At the BEEF-vdW level, an orthorhombic Cu₃AsTe₄(110) slab [Pmn2₁] (d_slab = 10.9 Å) shows a density of states within about 0.2 eV of the Fermi energy of 0.604 states/eV per atom.

According to GGA-PBEsol, a Na atom occupying a Ca lattice site (Na_{Ca}) in tetragonal Rh₂CaGe₂ [I4/mmm] (sublattice concentration 1/5) has an energy of substitution of 1.64 eV.

According to HSE06, a (101)-oriented film of Co₂Fe₆N (roughly 8 angstroms thick, using the ordered phase's crystallographic axes, outermost cobalt atoms replaced by nickel) has a density of states within about 0.2 eV of the Fermi energy of 0.222 states/eV per atom, a spin polarization around the Fermi energy of -1.99 % and a largest local magnetic moment (spin contribution) of 3.109 μ_B.

At the GGA-PBEsol level, rhombohedral AlAgMo₃Nb₃ [R3] shows a density of states within about 0.4 eV of the Fermi energy of 1.077 states/eV per atom, a Hill shear modulus of 78.88 GPa, a modulus of elasticity (Hill average) of 209.7 GPa, a single-crystal elastic constant C11 of 304.1 GPa, a single-crystal elastic constant C12 of 142.1 GPa and a single-crystal elastic constant C13 of 166.6 GPa.

At the r²SCAN level, a monoclinic Zr₈N₂O(010) slab [C2/m] (d_slab = 7.6 Å) shows an average distance from each atom to its closest neighbor of 2.169 Å, an extent of the slab's atomic coordinates along the surface normal of 7.042 Å and a shortest interatomic distance of 2.128 Å.

According to r2SCAN+rVV10, a Cr atom occupying a Cu lattice site (Cr_{Cu}) in a sheet of CuGeO₃ (sublattice concentration 1/6) (remark: doubtful: it includes the strain energy of another functional's geometry) has an energy of substitution of -2.44 eV.

According to GGA-PBEsol, an orthorhombic AlGa₂PtLa(100) slab [Imm2] (d_slab = 4.3 Å) has a WF of 4.05 eV.

At the GGA-PBEsol level, tetragonal Co₂CsP₂ [I4/mmm] shows a unit-cell edge length a of 3.642 Å, a c of 14.28 Å, a ρ of 5.483 g/cm^3, an average distance from each atom to its closest neighbor of 2.442 Å and a shortest interatomic distance of 2.176 Å.

According to r²SCAN, Sc substituting for Cd in stannite Cu2CdSiTe4 [I-42m] (1 in 4) has an energy of substitution of -0.79 eV.

According to GGA-PBEsol, Li2BaSiSTeSe2 [Cm] has a bulk modulus B of 35 GPa.

At the r2SCAN+D3(BJ) level, a hexagonal Al₂Pd₄TiHf(112̄0) slab [P6̄m2] (d_slab = 4.2 Å) shows a γ_surf of 2.11 J/m2.

According to N12, Se substituting for Cu in stannite Cu2ZnGeS4 [I-42m] (1 in 8) (remark: doubtful) has a total spin magnetic moment of the cell of 0.333 μ_B and a largest local magnetic moment (spin contribution) of 0.083 μ_B.

According to GGA-PBEsol, an orthorhombic SnAg₂Te₃(100) slab [Cmc2₁] (d_slab = 6.7 Å) has an ionization potential (IP) of 5.12 eV.

At the r²SCAN level, orthorhombic Cu₃MnSc₄ [Pmmm] shows an atomic volume of 17.7 Å³ per atom.

At the GGA-PBEsol level, a (010) film of Ru2Si (about 8 Å thick) shows a unit-cell edge length a of 5.234 Å, a lattice constant b of 7.388 Å, an average distance from each atom to its closest neighbor of 2.403 Å and a thickness d from the bottommost to the topmost atom of 6.040 Å.

At the mBEEF level, a tetragonal Ir₂TiCaGe(100) slab [I4̄m2] (d_slab = 4.0 Å) shows a density of states within about 0.2 eV of the Fermi energy of 0.863 states/eV per atom.